Simulation summary

With RPBE ΔSCF on r2SCAN+rVV10 geometries, we obtain for a Cl atom (bonded to 4 Cu of the surface) of reacted SiH2Cl2 (split into ClH2Si (on Cu) and Cl (on Cu)) on bare Cu(100) (coverage 0.99 per nm²) (remark: not checked against measurements; other products may be lower) a BE(Cl 2p3/2) + Φ(adsorbate-free surface) − BE(Cl 2p3/2, Cl bonded to Si in SiH$_2$Cl$_2$ gas) of -3.26 eV.
With HSE06 ΔSCF on r2SCAN+rVV10 geometries, we obtain for a Cl atom (bonded to Si) of intact adsorbed SiCl2 on hydroxylated monoclinic HfO$_2$($\bar{1}$11) surface (2.3 terminal OH/nm², 2.3 bridging OH/nm²) (coverage 0.76 per nm²) (remark: not checked against measurements; at best metastable, as a reacted form is lower) a Cl 2p3/2 binding energy minus that of Cl bonded to Si in gaseous SiCl$_2$ of -2.36 eV.
With HSE06 ΔSCF on r2SCAN+rVV10 geometries, we obtain for a Cl atom (in Cl2Si; bonded to Si; accepting an H bond from O; Cl-Si 2.23 Å) of the adsorbed product of the step O-H* + O-SiCl3* → (O)2SiCl2* + HCl (earlier: SiCl4 binds at O-H and loses Cl as HCl) on hydroxylated (0001) surface of α-Al$_2$O$_3$ with a bridging OH density of 15.3 nm⁻² (coverage 0.73 per nm²) (remark: not checked against measurements; the product may have lower forms) a Cl 2p3/2 binding energy minus that of Cl bonded to Si in gaseous SiCl$_4$ of -4.13 eV.
Calculations on a Cl atom (bonded to Si; accepting an H bond from O) of intact adsorbed Si(nPr)Cl3 on hydroxylated monoclinic ZrO2(-111), with 4.5 bridging OH per nm² (coverage 0.75 per nm²) with r2SCAN ΔSCF on r2SCAN+rVV10 geometries (remark: not checked against measurements; partly dissociated, with a bond stretched by over 18%; at best metastable, as a reacted form is lower; a bond of the surface opens) yield a core-level Cl 2p3/2 binding-energy shift relative to Cl bonded to Si in gaseous Si(nPr)Cl$_3$ of -3.11 eV, an initial-state part of the Cl 2p3/2 shift (relative to Cl bonded to Si in gaseous Si(nPr)Cl3) of -1.58 eV and a final-state (screening) part of the Cl 2p3/2 shift (relative to Cl bonded to Si in gaseous Si(nPr)Cl3) of -1.53 eV.
With r2SCAN ΔSCF on r2SCAN+rVV10 geometries, we obtain for a Cl atom (in ClMoO2; bonded to Mo, and to Ga of the surface) of reacted MoO2Cl2 (split into ClMoO2 (on Ga and O) and Cl (on Ga)) on beta-Ga$_2$O$_3$ (010) (clean surface) (coverage 0.73 per nm²) (remark: not checked against measurements; the surface is metastable, as it has a lower form; other products may be lower) a Cl 2p3/2 binding energy minus that of Cl bonded to Mo in gaseous MoO$_2$Cl$_2$ of -1.54 eV, an initial-state contribution to the Cl 2p3/2 core-level shift relative to Cl bonded to Mo in gas-phase MoO$_2$Cl$_2$ of -0.43 eV and a Cl 2p3/2 core-level shift minus its initial-state part, relative to Cl bonded to Mo in gas-phase MoO$_2$Cl$_2$ of -1.11 eV.
With HSE06 ΔSCF on r2SCAN+rVV10 geometries, we obtain for a Cl atom (in Cl3Ti; bonded to Ti; one of 3 alike) of the adsorbed product of the step Si-H* + TiCl4 → Si-TiCl3* + HCl on Si0.5Ge0.5(100)-(2×1), with one H on each dimer atom (coverage 0.82 per nm²) (remark: not checked against measurements; one random arrangement of the alloy; the product may have lower forms; less sure, as electrons probably drifted into a level that the hole pulls down) a Cl 2p3/2 binding energy minus that of Cl bonded to Ti in gaseous TiCl$_4$ of -2.17 eV.
Calculations on a Cl atom (in ClMoO2; bonded to Mo; accepting 2 H bonds from N) of the adsorbed product of the step N-H* + MoO2Cl2 → N-MoO2Cl* + HCl on θ-TaN(0001), with a full layer of NH in the places of the next N (coverage 1.12 per nm²) with r2SCAN ΔSCF on r2SCAN+rVV10 geometries (remark: not checked against measurements; an idealized termination; the program warned about the relaxation's electronic state; the slab is probably too thin, so it may be 0.4 eV off; the product may have lower forms) yield a BE(Cl 2p3/2) + Φ(adsorbate-free surface) − BE(Cl 2p3/2, Cl bonded to Mo in MoO$_2$Cl$_2$ gas) of -4.53 eV, a Cl 2p3/2 BE shift, initial-state part (adsorbate-free surface WF added, reference: Cl bonded to Mo in gas-phase MoO$_2$Cl$_2$) of -2.56 eV and a Cl 2p3/2 BE shift due to final-state effects, referenced to Cl bound to Mo in MoO$_2$Cl$_2$ vapor (WF of the adsorbate-free surface added to the BE) of -1.97 eV.
With PBEsol ΔSCF on r2SCAN+rVV10 geometries, we obtain for a Cl atom (bonded to 4 Ta of the surface; one of 2 alike) of the adsorbed product of the step TiCl3* → TiCl2* + Cl* (earlier: TiCl4 dissociates at its bond to Cl) on pristine Ta(110) (coverage 0.81 per nm²) (remark: not checked against measurements; may be in another magnetic state; the product may have lower forms) a BE(Cl 2p3/2) + Φ(adsorbate-free surface) − BE(Cl 2p3/2, Cl bonded to Ti in TiCl$_4$ gas) of -1.23 eV.
With HSE06 ΔSCF on r2SCAN+rVV10 geometries, we obtain for a Cl atom (bonded to Al; accepting an H bond from O; one of 2 alike) of intact adsorbed AlCl3 on α-quartz SiO$_2$(10$\bar{1}$0) with 7.6 vicinal ≡Si-OH per nm² (coverage 0.76 per nm²) (remark: not checked against measurements) a Cl 2p3/2 binding energy minus that of Cl bonded to Al in gaseous AlCl$_3$ of -1.39 eV.
With PBEsol ΔSCF on r2SCAN+rVV10 geometries, we obtain for a Cl atom (bonded to W, and to Rh of the surface; one of 2 alike) of intact adsorbed WCl6 on pristine Rh(111) (coverage 1.01 per nm²) (remark: not checked against measurements; at best metastable, as a reacted form is lower) a BE(Cl 2p3/2) + Φ(adsorbate-free surface) − BE(Cl 2p3/2, Cl bonded to W in WCl$_6$ gas) of -1.79 eV.
With r2SCAN ΔSCF on r2SCAN+rVV10 geometries, we obtain for a Cl atom (bonded to Si; Cl-Si 2.03 Å) of intact adsorbed Si2Cl6 on GaN(10$\bar{1}$0) (clean surface) (coverage 1.01 per nm²) (remark: not checked against measurements; partly dissociated, with a bond stretched by over 18%; at best metastable, as a reacted form is lower) a Cl 2p3/2 binding energy minus that of Cl bonded to Si in gaseous Si$_2$Cl$_6$ of -1.16 eV, an initial-state contribution to the Cl 2p3/2 core-level shift relative to Cl bonded to Si in gas-phase Si$_2$Cl$_6$ of 0.06 eV and a Cl 2p3/2 core-level shift minus its initial-state part, relative to Cl bonded to Si in gas-phase Si$_2$Cl$_6$ of -1.22 eV.
Calculations on a Cl atom (bonded to Al, and to Ru of the surface; one of 2 alike) of intact adsorbed AlMeCl2 on Ru(0001)-p(2×2)-O (θ = 1/4, hcp sites) (coverage 0.99 per nm²) with r2SCAN ΔSCF on r2SCAN+rVV10 geometries (remark: not checked against measurements) yield a core-level Cl 2p3/2 binding-energy shift (relative to Cl bonded to Al in gaseous AlMeCl2, after adding the adsorbate-free surface's work function) of -1.86 eV, an initial-state part of the Cl 2p3/2 shift (relative to Cl bonded to Al in gaseous AlMeCl2, after adding the adsorbate-free surface's work function) of 0.89 eV and a final-state (screening) part of the Cl 2p3/2 shift (relative to Cl bonded to Al in gaseous AlMeCl2, after adding the adsorbate-free surface's work function) of -2.75 eV.
Calculations on a Cl atom (in Cl2MoO; bonded to Mo, and to Ti of the surface; Cl-Mo 2.44 Å, Cl-surface Ti 2.58 Å) of reacted MoOCl4 (split into Cl2Mo (on Si and Ti), O (on Si and Ti) and 2 × Cl (on Ti)) on bare C54-TiSi2(001) (coverage 0.64 per nm²) with RPBE ΔSCF on r2SCAN+rVV10 geometries (remark: not checked against measurements; the thin slab distorts; the surface is metastable, as it has a lower form; other products may be lower) yield a BE(Cl 2p3/2) + Φ(adsorbate-free surface) − BE(Cl 2p3/2, Cl bonded to Mo in MoOCl$_4$ gas) of -3.68 eV.
With HSE06 ΔSCF on r2SCAN+rVV10 geometries, we obtain for a Cl atom (bonded to 2 Zn of the surface) of reacted Cl2 (split into Cl (on Zn) and Cl (on O and Zn)) on hydroxylated wz-ZnO(0001) (5.6 μ-OH nm⁻²) (coverage 0.92 per nm²) (remark: not checked against measurements; the slab has an unscreened polarization field; other products may be lower) a Cl 2p3/2 binding energy minus that of Cl bonded to Cl in gaseous Cl$_2$ of -6.51 eV.
With PBEsol ΔSCF on r2SCAN+rVV10 geometries, we obtain for a Cl atom (bonded to Zr; one of 4 alike) of intact adsorbed ZrCl4 on fluorine-passivated Si(100)-2×1 surface with a single F on every dimer atom (coverage 0.85 per nm²) (remark: not checked against measurements; at best metastable, as a reacted form is lower) a Cl 2p3/2 binding energy minus that of Cl bonded to Zr in gaseous ZrCl$_4$ of -1.16 eV.
Calculations on a Cl atom (bonded to 3 Pd of the surface) of reacted ClF3 (split into Cl (on Pd) and 3 × F (on Pd)) on pristine Pd(111) (coverage 0.95 per nm²) with RPBE ΔSCF on r2SCAN+rVV10 geometries (remark: not checked against measurements; other products may be lower) yield a Cl 2p3/2 BE shift from Cl with 3 bonded F neighbors in ClF$_3$ vapor (WF of the adsorbate-free surface added) of -9.31 eV.
Calculations on a Cl atom (bonded to Al of the surface; one of 2 alike) of intact adsorbed Si2Cl6 on pristine Al(111) (coverage 0.91 per nm²) with PBEsol ΔSCF on r2SCAN+rVV10 geometries (remark: not checked against measurements; partly dissociated, with a bond stretched by over 18%; at best metastable, as a reacted form is lower) yield a BE(Cl 2p3/2) + Φ(adsorbate-free surface) − BE(Cl 2p3/2, Cl bonded to Si in Si$_2$Cl$_6$ gas) of -3.54 eV.
With PBEsol ΔSCF on r2SCAN+rVV10 geometries, we obtain for a Cl atom (bonded to Si; accepting 2 H bonds from O) of intact adsorbed Si2Cl6 on β-Si$_3$N$_4$(0001) slab terminated by 6.0 OH and 6.0 NH per square nanometer of surface (coverage 0.67 per nm²) (remark: not checked against measurements; the surface is metastable, as it has a lower form; partly dissociated, with a bond stretched by over 18%; a bond of the surface opens) a Cl 2p3/2 binding energy minus that of Cl bonded to Si in gaseous Si$_2$Cl$_6$ of -2.57 eV.
Calculations on a Cl atom (bonded to Ga of the surface) of reacted SiH2Cl2 (split into ClH2Si (on As) and Cl (on Ga)) on In$_{0.5}$Ga$_{0.5}$As(110) (clean surface) (coverage 0.69 per nm²) with PBEsol ΔSCF on r2SCAN+rVV10 geometries (remark: not checked against measurements; the alloy is an ordered stand-in; other products may be lower) yield a Cl 2p3/2 binding energy minus that of Cl bonded to Si in gaseous SiH$_2$Cl$_2$ of -3.64 eV.
Calculations on a Cl atom (bonded to Al; accepting an H bond from O) of intact adsorbed AlMe2Cl on hydroxylated anatase TiO$_2$(001) surface (4.7 terminal OH/nm²) (coverage 0.78 per nm²) with r2SCAN ΔSCF on r2SCAN+rVV10 geometries (remark: not checked against measurements; the real surface's full reconstruction is left out; at best metastable, as a reacted form is lower) yield a Cl 2p3/2 core-level shift vs. gas-phase dimethylaluminum chloride (Cl bonded to Al) of -1.59 eV, an initial-state part of the Cl 2p3/2 shift (relative to Cl bonded to Al in gaseous AlMe2Cl) of -0.36 eV and a final-state (screening) part of the Cl 2p3/2 shift (relative to Cl bonded to Al in gaseous AlMe2Cl) of -1.23 eV.
Calculations on a Cl atom (bonded to 2 In of the surface) of reacted HCl (split into Cl (on In) and H (on O)) on (111)-oriented bixbyite In$_2$O$_3$ with a bare surface (coverage 0.56 per nm²) with r2SCAN ΔSCF on r2SCAN+rVV10 geometries (remark: not checked against measurements; other products may be lower) yield a Cl 2p3/2 binding energy minus that of Cl bonded to H in gaseous HCl of -3.84 eV, an initial-state contribution to the Cl 2p3/2 core-level shift relative to Cl bonded to H in gas-phase HCl of -0.88 eV and a Cl 2p3/2 core-level shift minus its initial-state part, relative to Cl bonded to H in gas-phase HCl of -2.96 eV.
Calculations on a Cl atom (bonded to Ti of the surface) of the adsorbed product of the step ZrCl4 → ZrCl3* + Cl* on TiN(100) (clean surface) (coverage 0.86 per nm²) with r2SCAN ΔSCF on r2SCAN+rVV10 geometries (remark: not checked against measurements; the product may have lower forms) yield a BE(Cl 2p3/2) + Φ(adsorbate-free surface) − BE(Cl 2p3/2, Cl bonded to Zr in ZrCl$_4$ gas) of -5.22 eV, a Cl 2p3/2 BE shift, initial-state part (adsorbate-free surface WF added, reference: Cl bonded to Zr in gas-phase ZrCl$_4$) of -3.08 eV and a Cl 2p3/2 BE shift due to final-state effects, referenced to Cl bound to Zr in ZrCl$_4$ vapor (WF of the adsorbate-free surface added to the BE) of -2.14 eV.
With RPBE ΔSCF on r2SCAN+rVV10 geometries, we obtain for a Cl atom (in ClMoO2; bonded to Mo) of the adsorbed product of the step MoO2Cl2 → MoO2Cl* + Cl* on O-covered Mo(110) (0.50 ML, threefold sites, 2×1) (coverage 0.89 per nm²) (remark: not checked against measurements; the product may have lower forms) a BE(Cl 2p3/2) + Φ(adsorbate-free surface) − BE(Cl 2p3/2, Cl bonded to Mo in MoO$_2$Cl$_2$ gas) of -3.35 eV.